## C26H17F2NO4 (space group P-1), at 4 GPa
mBEEF results
theoretical lowest direct bandgap: 2.874 eV

## Ca3HfZrO7 (space group #107), lattice parameters set to Ca3HfTiO7 values
evGW0@r2SCAN results
theoretical lowest direct bandgap: 5.776 eV

## C14H8S6 (space group #14), under 4 GPa pressure
DD-RSH-CAM results
theoretical lowest direct bandgap: 2.366 eV

## HfSn2S6 (space group #12), lattice parameters set to HfSn2Se6 values
rev-vdW-DF2 results
theoretical lowest direct bandgap: 0.443 eV